- cleavage of the Si–Si bond in the Si cluster model Si(SiH3)2(OH)-SiH3 by aqueous HF2⁻, 3 additional explicit H₂O, etchant at 1 mol L⁻¹, associative reaction path: ωB97M-V/SMD//B3LYP-D4 (remark: this method missed its lab check) ΔG of the reactant complex vs. separated reactants (25 °C) 18.2 kJ/mol, first transition-state free energy referenced to the reactants at infinite separation (silicon–fluorine bond formation, 25 °C) 54.7 kJ/mol, ΔG of the first intermediate (adduct) vs. separated reactants at 25 °C 37.8 kJ/mol, G(INT2) − G(separated reactants) at 25 °C (bond broken, new group on the center) 60.8 kJ/mol, Gibbs energy ΔG of transition state 3 (involving 2 hydrogen transfers) at 25 °C referenced to the reactants at infinite separation 67.9 kJ/mol, G_rel of the product complex (25 °C, reference: infinitely separated reactants) -95.4 kJ/mol
- cleavage of the Si–O bond in SiF3-OH by aqueous H3PO4, 3 additional explicit H₂O, etchant at 1 mol L⁻¹, associative reaction path: ωB97M-V/SMD//B3LYP-D4 (remark: this method missed its lab check) ΔG of the reactant complex vs. separated reactants (25 °C) 17.7 kJ/mol, ΔG of the first intermediate (adduct) vs. separated reactants at 25 °C 11.1 kJ/mol, Gibbs free energy of TS2 (Si–O bond formation) relative to the separated reactants at 25 °C 31.6 kJ/mol, ΔG(IM2) relative to isolated reactants (adduct, T = 25 °C) 18.4 kJ/mol, G_rel of the 3rd intermediate (adduct, T = 25 °C, zero at isolated reactants) 10.1 kJ/mol, Gibbs free energy of the fourth transition state (Si-O bond cleavage) relative to the separated reactants at 25 °C 36.1 kJ/mol
- aqueous oxidation of the Si-Si bond of Si(SiH3)(NH2)(OH)-SiH3 (a cluster model of silicon with nitrogen) by peracetic acid, with 3 extra water molecules treated explicitly, 1 mol L⁻¹ etchant, oxidation via a multistep mechanism: ωB97M-V/SMD//B3LYP-D4 (remark: this method missed its lab check) ΔG of the reactant complex vs. separated reactants (25 °C) 23.8 kJ/mol, first transition-state free energy referenced to the reactants at infinite separation (silicon–oxygen bond formation, 25 °C) 42.3 kJ/mol, Gibbs free energy change for forming the intermediate adduct from the separated reactants at 25 °C -9.2 kJ/mol, Gibbs energy of the second transition state relative to the separated reactants (2 Si-O bonds form, Si-Si breaks and O-O breaks, 25 °C) 26.8 kJ/mol, G_rel of the product complex (25 °C, reference: infinitely separated reactants) -551.5 kJ/mol
- aqueous cleavage of the Si-Si bond of Si(OH)-Si under the dimer of a nine-atom cage cut from Si(100) and capped with H (a cluster model of silicon) by F⁻, 3 additional explicit H₂O, etchant at 1 mol L⁻¹, associative reaction path: r2SCAN-D4/SMD//B3LYP-D4 (remark: this method missed its lab check) ΔG of the reactant complex vs. separated reactants (25 °C) 11.4 kJ/mol, first transition-state free energy referenced to the reactants at infinite separation (silicon–fluorine bond formation, 25 °C) 33.8 kJ/mol, ΔG of the first intermediate (adduct) vs. separated reactants at 25 °C 24.5 kJ/mol, G(TS2) − G(separated reactants) for the Si–Si bond-breaking step at 25 °C 52.8 kJ/mol, G(INT2) − G(separated reactants) at 25 °C (bond broken, new group on the center) 44.0 kJ/mol, Gibbs free energy of TS3 (H transfer) relative to the separated reactants at 25 °C 37.4 kJ/mol
- aqueous-phase HCl attack on a GeH(GeH3)2–H cluster representing germanium with cleavage of the Ge–H bond, reactants plus 3 explicit H2O, preformed etchant complex conc. 1 M, direct non-adduct route: ωB97M-V/C-PCM//B3LYP-D4 (remark: this method missed its lab check) ΔG of the reactant complex vs. separated reactants (25 °C) 56.9 kJ/mol, ΔG‡ vs. separated reactants (Ge–Cl formation, Ge–H cleavage, 2 H transfers, 25 °C) 121.3 kJ/mol, G_rel of the product complex (25 °C, reference: infinitely separated reactants) -4.0 kJ/mol
- aqueous cleavage of the Hf-O bond of Hf(OH)3-OY(OH)2(H2O) (a cluster model of doped or mixed HfO2) by HCl, pathway with the new ligand coordinating to the metal first, 3 additional explicit waters, preformed etchant complex at 1 mol/L: PBE0-D3(BJ)/SMD//B3LYP-D4 (remark: this method missed its lab check; includes the metal's uptake of water; the metal may hold too few waters; forms with a further bridge, which can be much lower, were left out) ΔG of the reactant complex vs. separated reactants (25 °C) -126.3 kJ/mol, first transition-state free energy referenced to the reactants at infinite separation (hafnium–chlorine bond formation, 25 °C) -105.6 kJ/mol, Gibbs free energy of the intermediate (bond intact, new non-water ligand on the metal) relative to the separated reactants at 25 °C -132.5 kJ/mol, Gibbs energy of the Hf–O cleavage transition state (TS2) at 25 °C measured from the reactants at infinite separation -71.2 kJ/mol, G_rel of the product complex (25 °C, reference: infinitely separated reactants) -88.5 kJ/mol
- aqueous Si–Ge oxidation reaction between H2O2 and the SiH2(OH)–Ge(SiH3)3 molecular cluster model of SiGe, with 3 extra water molecules treated explicitly, 1 mol L⁻¹ etchant, oxidation via a multistep mechanism: ωB97M-V/C-PCM//B3LYP-D4 (remark: this method missed its lab check) ΔG of the reactant complex vs. separated reactants (25 °C) 25.3 kJ/mol, ΔG of the first intermediate (adduct) vs. separated reactants at 25 °C 81.5 kJ/mol, ΔG(IM2) relative to isolated reactants (adduct, T = 25 °C) 37.3 kJ/mol, Gibbs energy of the third transition state relative to the separated reactants (Ge-O forms, Si-Ge breaks, O-O breaks and 2 H transfers, 25 °C) 91.7 kJ/mol, G_rel of the product complex (25 °C, reference: infinitely separated reactants) -413.6 kJ/mol
- aqueous cleavage of the Si-N bond of SiH(NH2)2-NHSiH3 (a cluster model of hydrogen-rich nitride or polysilazane) by F⁻, 3 additional explicit H₂O, etchant at 1 mol L⁻¹, associative reaction path: ωB97M-V/C-PCM//B3LYP-D4 (remark: this method missed its lab check) ΔG of the reactant complex vs. separated reactants (25 °C) 33.0 kJ/mol, first transition-state free energy referenced to the reactants at infinite separation (silicon–fluorine bond formation, 25 °C) 53.0 kJ/mol, ΔG of the first intermediate (adduct) vs. separated reactants at 25 °C 31.7 kJ/mol, ΔG of TS2 vs. separated reactants (H transfer, 25 °C) 66.6 kJ/mol, ΔG(IM2) relative to isolated reactants (adduct, T = 25 °C) 68.9 kJ/mol, TS3 free energy vs. free reactants (Si-N bond rupture, 25 °C) 71.0 kJ/mol
- the aqueous cleavage of the Si-N bond of Si(OSiH3)2(NH2)-NHSiH3 (a cluster model of silicon oxynitride) by acid hydrolysis with H3O⁺, 3 further explicit waters, etchant at 1 mol/L, associative path: LC-ωPBE-D3(BJ)/SMD//B3LYP-D4 (remark: this method missed its lab check) ΔG of the reactant complex vs. separated reactants (25 °C) 0.0 kJ/mol, first transition-state free energy referenced to the reactants at infinite separation (silicon–oxygen bond formation, 25 °C) 26.1 kJ/mol, ΔG of the first intermediate (adduct) vs. separated reactants at 25 °C -0.6 kJ/mol, ΔG(IM2) relative to isolated reactants (adduct, T = 25 °C) 12.7 kJ/mol, Gibbs free energy of TS3 (H transfer) relative to the separated reactants at 25 °C 11.5 kJ/mol, G_rel of the 3rd intermediate (adduct, T = 25 °C, zero at isolated reactants) -28.3 kJ/mol
- aqueous cleavage of the Si-O bond of Si(OH)3-OSO2OH (a cluster model of SiO2 in sulfuric acid) by water (helped by H3PO4), 3 additional explicit H₂O, etchant at 1 mol L⁻¹, associative reaction path: ωB97M-V/SMD//B3LYP-D4 (remark: this method missed its lab check) ΔG of the reactant complex vs. separated reactants (25 °C) -28.1 kJ/mol, first transition-state free energy referenced to the reactants at infinite separation (silicon–oxygen bond formation, 25 °C) 11.0 kJ/mol, Gibbs free energy change for forming the intermediate adduct from the separated reactants at 25 °C -5.0 kJ/mol, ΔG‡ of the second TS (Si–O scission with H transfer, 25 °C) measured from the separated reactants -1.7 kJ/mol, G_rel of the product complex (25 °C, reference: infinitely separated reactants) -33.0 kJ/mol
- the aqueous oxidation of the Ge-H bond of GeH(GeH3)2-H (a cluster model of germanium) by HO2⁻, 4 further explicit waters, etchant at 1 mol/L, one-step oxidation: r2SCAN-D4/SMD//B3LYP-D4 (remark: this method missed its lab check) ΔG of the reactant complex vs. separated reactants (25 °C) 19.7 kJ/mol, G(TS) − G(separated reactants) at 25 °C for forming Ge-O and H-O while breaking Ge-H and O-O 71.8 kJ/mol, G_rel of the product complex (25 °C, reference: infinitely separated reactants) -335.8 kJ/mol
- the aqueous cleavage of the Si-O bond of Si(OSiH3)2(OCH3)-OSiH3 (a cluster model of SiO2) by acid hydrolysis with H3O⁺, 3 further explicit waters, etchant at 1 mol/L, associative path: ωB97M-V/C-PCM//B3LYP-D4 (remark: this method missed its lab check; probably too high, as the hydronium must stay beside the bond) ΔG of the reactant complex vs. separated reactants (25 °C) 41.0 kJ/mol, ΔG‡(TS1) relative to separated reactants (Si–O formation + 2 H transfers, 25 °C) 92.1 kJ/mol, ΔG of the first intermediate (adduct) vs. separated reactants at 25 °C 84.7 kJ/mol, ΔG(IM2) relative to isolated reactants (adduct, T = 25 °C) 81.9 kJ/mol, Gibbs energy of the Si–O cleavage transition state (TS2) at 25 °C measured from the reactants at infinite separation 84.6 kJ/mol, G_rel of the product complex (25 °C, reference: infinitely separated reactants) 52.8 kJ/mol
- cleavage by aqueous HCl of the Sn–N bond in a Sn(OH)3-NHSn(OH)3 cluster modeling the oxidized surface of tin nitride, pathway with the new ligand coordinating to the metal first, 3 additional explicit waters, preformed etchant complex at 1 mol/L: ωB97M-V/SMD//B3LYP-D4 (remark: this method missed its lab check; includes the metal's uptake of water; the metal may hold too few waters; forms with a further bridge, which can be much lower, were left out) ΔG of the reactant complex vs. separated reactants (25 °C) -111.4 kJ/mol, first transition-state free energy referenced to the reactants at infinite separation (tin–chlorine bond formation, 25 °C) -93.6 kJ/mol, Gibbs free energy of the intermediate (bond intact, new non-water ligand on the metal) relative to the separated reactants at 25 °C -131.2 kJ/mol, Gibbs energy of the Sn–N cleavage transition state (TS2) at 25 °C measured from the reactants at infinite separation -79.4 kJ/mol, G_rel of the product complex (25 °C, reference: infinitely separated reactants) -126.8 kJ/mol
- the aqueous cleavage of the Si-Si bond of Si(SiH3)3-SiH3 (a cluster model of silicon) by HF2⁻, 3 further explicit waters, etchant at 1 mol/L, associative path: PBE0-D3(BJ)/SMD//B3LYP-D4 (remark: this method missed its lab check) ΔG of the reactant complex vs. separated reactants (25 °C) 32.0 kJ/mol, ΔG‡(TS1) relative to separated reactants (Si–F formation + 2 H transfers, 25 °C) 80.0 kJ/mol, Gibbs free energy change for forming the intermediate adduct from the separated reactants at 25 °C 77.2 kJ/mol, Gibbs free energy of TS2 (Si–Si cleavage and H transfer) relative to the separated reactants at 25 °C 144.8 kJ/mol, G_rel of the product complex (25 °C, reference: infinitely separated reactants) 6.9 kJ/mol
- the aqueous cleavage of the In-Sb bond of In(OH)2(H2O)-SbH2 (a cluster model of InSb) by HCl, 3 further explicit waters, etchant at 1 mol/L, its parts already together, a path on which the metal first binds the new group: ωB97M-V/SMD//B3LYP-D4 (remark: this method missed its lab check; includes the metal's uptake of water; the metal may hold too few waters) ΔG of the reactant complex vs. separated reactants (25 °C) -52.9 kJ/mol, first transition-state free energy referenced to the reactants at infinite separation (indium–chlorine bond formation, 25 °C) -40.7 kJ/mol, Gibbs energy change at 25 °C from the separated reactants to the first intermediate (bond uncleaved, metal bearing a new group other than water) -76.6 kJ/mol, Gibbs free energy of TS2 (3 H transfers) relative to the separated reactants at 25 °C 56.8 kJ/mol, relative Gibbs energy ΔG of INT2 (bond uncleaved, incoming non-water group bound to the metal, 25 °C, separated reactants as zero) 1.7 kJ/mol, G_rel of the product complex (25 °C, reference: infinitely separated reactants) -12.9 kJ/mol
- aqueous cleavage of the Si-Si bond of Si(OH)3-SiH2BH3⁻ (a cluster model of boron-doped silicon) by F⁻, 3 additional explicit H₂O, etchant at 1 mol L⁻¹, associative reaction path: ωB97M-V/C-PCM//B3LYP-D4 (remark: this method missed its lab check; continuum solvation is poor at so high a charge) ΔG of the reactant complex vs. separated reactants (25 °C) 21.5 kJ/mol, first transition-state free energy referenced to the reactants at infinite separation (silicon–fluorine bond formation, 25 °C) 57.5 kJ/mol, Gibbs free energy change for forming the intermediate adduct from the separated reactants at 25 °C 48.0 kJ/mol, Gibbs free energy of TS2 (Si–Si cleavage and H transfer) relative to the separated reactants at 25 °C 107.3 kJ/mol, G_rel of the product complex (25 °C, reference: infinitely separated reactants) -86.4 kJ/mol
- aqueous Ge(OH)3-OGe(OH)3 + H3PO4 reaction (Ge–O cleavage, GeO2 cluster model), 3 additional explicit H₂O, etchant at 1 mol L⁻¹, associative reaction path: PBE0-D3(BJ)/SMD//B3LYP-D4 (remark: this method missed its lab check) ΔG of the reactant complex vs. separated reactants (25 °C) -3.6 kJ/mol, first transition-state free energy referenced to the reactants at infinite separation (germanium–oxygen bond formation, 25 °C) 19.5 kJ/mol, Gibbs free energy change for forming the intermediate adduct from the separated reactants at 25 °C 14.9 kJ/mol, ΔG‡ of the second TS (Ge–O scission with H transfer, 25 °C) measured from the separated reactants 30.2 kJ/mol, G_rel of the product complex (25 °C, reference: infinitely separated reactants) 6.0 kJ/mol
- aqueous cleavage of the Hf-N bond of Hf(NH2)3-NHHf(NH2)3 (a cluster model of a nitrogen-rich nitride of Hf) by HF, plus 3 explicit H2O, etchant conc. 1 M, route beginning with attachment of the incoming group to the metal: ωB97M-V/C-PCM//B3LYP-D4 (remark: this method missed its lab check; includes the metal's uptake of water; the metal may hold too few waters; forms with a further bridge, which can be much lower, were left out) ΔG of the reactant complex vs. separated reactants (25 °C) -343.7 kJ/mol, first transition-state free energy referenced to the reactants at infinite separation (hafnium–fluorine bond formation, 25 °C) -331.6 kJ/mol, Gibbs free energy of the intermediate (bond intact, new non-water ligand on the metal) relative to the separated reactants at 25 °C -423.4 kJ/mol, Gibbs energy of the Hf–N cleavage transition state (TS2) at 25 °C measured from the reactants at infinite separation -370.6 kJ/mol, G_rel of the product complex (25 °C, reference: infinitely separated reactants) -386.9 kJ/mol
- the aqueous cleavage of the Ge-H bond of Ge(GeH3)2F-H (a cluster model of germanium) by HF, 3 further explicit waters, etchant at 1 mol/L, associative path: ωB97M-V/SMD//B3LYP-D4 (remark: this method missed its lab check) ΔG of the reactant complex vs. separated reactants (25 °C) 26.3 kJ/mol, Gibbs free energy change for forming the intermediate adduct from the separated reactants at 25 °C 44.9 kJ/mol, free energy of the second transition state (Ge–H bond breaking and hydrogen transfer) with respect to the isolated reactants at 25 °C 122.3 kJ/mol, G_rel of the product complex (25 °C, reference: infinitely separated reactants) -3.3 kJ/mol
- the aqueous cleavage of the Si-Si bond of SiH2(OH)-SiH2OH (a cluster model of silicon) by OH⁻, 3 further explicit waters, etchant at 1 mol/L, associative path: DLPNO-CCSD(T)/CBS//B3LYP-D4 plus ωB97M-V/SMD solvation (remark: this method missed its lab check) ΔG of the reactant complex vs. separated reactants (25 °C) -18.2 kJ/mol, G(TS1) − G(separated reactants) for Si–O bond formation with H transfer at 25 °C 27.5 kJ/mol, ΔG of the first intermediate (adduct) vs. separated reactants at 25 °C 13.3 kJ/mol, G(TS2) − G(separated reactants) for the Si–Si bond-breaking step at 25 °C 35.4 kJ/mol, G(INT2) − G(separated reactants) at 25 °C (bond broken, new group on the center) 2.1 kJ/mol, Gibbs free energy of TS3 (H transfer) relative to the separated reactants at 25 °C 8.9 kJ/mol
- the aqueous cleavage of the Ge-H bond of GeH(GeH3)2-H (a cluster model of germanium) by water, 3 further explicit waters, in pure water, direct path with no adduct: ωB97M-V/C-PCM//B3LYP-D4 (remark: this method missed its lab check) ΔG of the reactant complex vs. separated reactants (25 °C) 34.6 kJ/mol, ΔG‡ vs. separated reactants (Ge–O formation, Ge–H cleavage, 4 H transfers, 25 °C) 199.9 kJ/mol, G_rel of the product complex (25 °C, reference: infinitely separated reactants) 34.5 kJ/mol
- Si nitride Si-N scission by H2SO4 (SiF3-NHSiH3 cluster, aqueous phase), 3 additional explicit water molecules, 1 M preassociated etchant, associative pathway: LC-ωPBE-D3(BJ)/SMD//B3LYP-D4 (remark: this method missed its lab check) ΔG of the reactant complex vs. separated reactants (25 °C) 32.9 kJ/mol, first transition-state free energy referenced to the reactants at infinite separation (silicon–oxygen bond formation, 25 °C) 43.9 kJ/mol, ΔG of the first intermediate (adduct) vs. separated reactants at 25 °C 31.0 kJ/mol, ΔG of TS2 vs. separated reactants (H transfer, 25 °C) 31.9 kJ/mol, ΔG(IM2) relative to isolated reactants (adduct, T = 25 °C) -4.2 kJ/mol, G_rel of the product complex (25 °C, reference: infinitely separated reactants) -36.9 kJ/mol
- the aqueous oxidation of the Si-Ge bond of SiH2(GeH3)-GeH3 (a cluster model of SiGe) by HO2⁻, 3 further explicit waters, etchant at 1 mol/L, multistep oxidation: ωB97M-V/C-PCM//B3LYP-D4 (remark: this method missed its lab check) ΔG of the reactant complex vs. separated reactants (25 °C) 30.2 kJ/mol, first transition-state free energy referenced to the reactants at infinite separation (silicon–oxygen bond formation, 25 °C) 22.6 kJ/mol, Gibbs free energy change for forming the intermediate adduct from the separated reactants at 25 °C 3.2 kJ/mol, G(TS2) − G(separated reactants) at 25 °C (TS2: Ge–O formation, Si–Ge and O–O cleavage) 48.6 kJ/mol, G_rel of the product complex (25 °C, reference: infinitely separated reactants) -417.5 kJ/mol
- aqueous-phase oxidation of SiH2(SiH3)-SiH3 (a model cluster for silicon) by HO2⁻ at the Si-Si bond, with 3 extra water molecules treated explicitly, 1 mol L⁻¹ etchant, oxidation via a multistep mechanism: r2SCAN-D4/SMD//B3LYP-D4 (remark: this method missed its lab check) ΔG of the reactant complex vs. separated reactants (25 °C) 26.4 kJ/mol, first transition-state free energy referenced to the reactants at infinite separation (silicon–oxygen bond formation, 25 °C) 28.2 kJ/mol, free energy ΔG_int at 25 °C of the reaction intermediate prior to bond scission relative to the free reactants 18.0 kJ/mol, relative free energy ΔG of transition state 2 (Si–O formation with rupture of Si–Si and O–O) at 25 °C with the separated reactants taken as zero 19.9 kJ/mol, G_rel of the product complex (25 °C, reference: infinitely separated reactants) -485.1 kJ/mol
- the aqueous cleavage of the Zn-O bond of Zn(OH)(H2O)2-OZn(OH)(H2O)2 (a cluster model of an oxide of In, Ga, Zn or Sn, such as IGZO or ITO) by H2PO4⁻, 3 further explicit waters, etchant at 1 mol/L, a path on which the metal first binds the new group: PBE0-D3(BJ)/SMD//B3LYP-D4 (remark: this method missed its lab check; includes the metal's uptake of water; the metal may hold too few waters; forms with a further bridge, which can be much lower, were left out) ΔG of the reactant complex vs. separated reactants (25 °C) -35.0 kJ/mol, first transition-state free energy referenced to the reactants at infinite separation (zinc–oxygen bond formation, 25 °C) -20.6 kJ/mol, Gibbs energy change at 25 °C from the separated reactants to the first intermediate (bond uncleaved, metal bearing a new group other than water) -44.5 kJ/mol, relative Gibbs energy ΔG of INT2 (bond uncleaved, incoming non-water group bound to the metal, 25 °C, separated reactants as zero) -38.3 kJ/mol, TS3 free energy vs. free reactants (Zn-O bond rupture, 25 °C) -17.3 kJ/mol, G_rel of the product complex (25 °C, reference: infinitely separated reactants) -43.7 kJ/mol
- aqueous oxidation of the Ge-H bond of GeH(GeH3)2-H (a cluster model of germanium) by peracetic acid with HF, 1 mol dm⁻³ preassociated etchant, 3 further water molecules treated explicitly, oxidation in one elementary step: PBE0-D3(BJ)/SMD//B3LYP-D4 (remark: this method missed its lab check) ΔG of the reactant complex vs. separated reactants (25 °C) 19.1 kJ/mol, G(TS) − G(separated reactants) at 25 °C for forming Ge-O and H-O while breaking Ge-H and O-O 91.7 kJ/mol, G_rel of the product complex (25 °C, reference: infinitely separated reactants) -344.4 kJ/mol
- Sn-O bond breaking by F⁻(aq) in SnO2 modeled as a Sn(OH)3-OSn(OH)3 cluster, plus 4 explicit H2O, etchant conc. 1 M, route beginning with attachment of the incoming group to the metal: LC-ωPBE-D3(BJ)/SMD//B3LYP-D4 (remark: this method missed its lab check; includes the metal's uptake of water; the metal may hold too few waters; forms with a further bridge, which can be much lower, were left out) ΔG of the reactant complex vs. separated reactants (25 °C) -81.0 kJ/mol, ΔG‡(TS1) relative to separated reactants (Sn–F formation + 2 H transfers, 25 °C) -27.7 kJ/mol, Gibbs energy change at 25 °C from the separated reactants to the first intermediate (bond uncleaved, metal bearing a new group other than water) -59.3 kJ/mol, Gibbs free energy of TS2 (2 H transfers) relative to the separated reactants at 25 °C -55.7 kJ/mol, relative Gibbs energy ΔG of INT2 (bond uncleaved, incoming non-water group bound to the metal, 25 °C, separated reactants as zero) -96.4 kJ/mol, TS3 free energy vs. free reactants (Sn-O bond rupture, 25 °C) -55.9 kJ/mol
- the aqueous cleavage of the Si-N bond of Si(NH2)3-NHSiH3 (a cluster model of silicon nitride) by acid hydrolysis with H3O⁺, 3 further explicit waters, etchant at 1 mol/L, associative path: PBE0-D3(BJ)/SMD//B3LYP-D4 (remark: this method missed its lab check) ΔG of the reactant complex vs. separated reactants (25 °C) -31.7 kJ/mol, first transition-state free energy referenced to the reactants at infinite separation (silicon–oxygen bond formation, 25 °C) -4.2 kJ/mol, ΔG of the first intermediate (adduct) vs. separated reactants at 25 °C -22.8 kJ/mol, Gibbs free energy of TS2 (3 H transfers) relative to the separated reactants at 25 °C -10.8 kJ/mol, ΔG(IM2) relative to isolated reactants (adduct, T = 25 °C) -77.3 kJ/mol, G(TS3, Si-O forming) − G(separated reactants) at 25 °C -19.9 kJ/mol
- aqueous cleavage of the Si-Si bond of SiH2(OH)-SiH2BH3⁻ (a cluster model of boron-doped silicon) by HF2⁻, 3 additional explicit H₂O, etchant at 1 mol L⁻¹, associative reaction path: ωB97M-V/SMD//B3LYP-D4 (remark: this method missed its lab check; continuum solvation is poor at so high a charge) ΔG of the reactant complex vs. separated reactants (25 °C) 23.2 kJ/mol, Gibbs free energy change for forming the intermediate adduct from the separated reactants at 25 °C 51.9 kJ/mol, Gibbs free energy change from the separate reactants to transition state 2 (Si–Si bond rupture with 2 H transfers) at 25 °C 133.1 kJ/mol, G_rel of the product complex (25 °C, reference: infinitely separated reactants) -105.7 kJ/mol
- Si–N bond cleavage in the silicon nitride cluster model Si(NH2)3-N(SiH3)2 by F⁻ with NH4⁺ in aqueous solution, 3 additional explicit water molecules, 1 M preassociated etchant, associative pathway: ωB97M-V/C-PCM//B3LYP-D4 (remark: this method missed its lab check) ΔG of the reactant complex vs. separated reactants (25 °C) 29.1 kJ/mol, G(TS1) − G(separated reactants) for Si–O bond formation with H transfer at 25 °C 63.7 kJ/mol, ΔG of the first intermediate (adduct) vs. separated reactants at 25 °C 10.3 kJ/mol, ΔG of TS2 vs. separated reactants (H transfer, 25 °C) 23.6 kJ/mol, ΔG(IM2) relative to isolated reactants (adduct, T = 25 °C) -10.4 kJ/mol, G(TS3, Si-F forming) − G(separated reactants) at 25 °C 24.1 kJ/mol
- breaking of the Si-C bond in a cluster model of SiC or SiCO, Si(OH)3-CH2SiH3, through acid hydrolysis with H3O⁺ in water, 1 further explicit water, etchant at 1 mol/L, dissociative path: LC-ωPBE-D3(BJ)/SMD//B3LYP-D4 (remark: this method missed its lab check; with so few waters the separated reactants lie too high, so the etchant seems too reactive) ΔG of the reactant complex vs. separated reactants (25 °C) 23.6 kJ/mol, relative Gibbs free energy of transition state 1 (H transfer, 25 °C, separated reactants = 0) 151.2 kJ/mol, free energy at 25 °C of the 1st intermediate, before bond scission, taking the separated reactants as zero 127.9 kJ/mol, Gibbs energy of the second reaction intermediate referenced to the infinitely separated reactants (after bond scission, with no group in its place, 25 °C) 108.9 kJ/mol, G_rel of the product complex (25 °C, reference: infinitely separated reactants) -28.2 kJ/mol
- the aqueous cleavage of the Si-O bond of Si(OH)3-OH by water (helped by H3PO4), 3 further explicit waters, etchant at 1 mol/L, associative path: ωB97M-V/C-PCM//B3LYP-D4 (remark: this method missed its lab check) ΔG of the reactant complex vs. separated reactants (25 °C) 31.1 kJ/mol, ΔG of the first intermediate (adduct) vs. separated reactants at 25 °C 94.2 kJ/mol, ΔG(IM2) relative to isolated reactants (adduct, T = 25 °C) 69.7 kJ/mol, G_rel of the product complex (25 °C, reference: infinitely separated reactants) 20.1 kJ/mol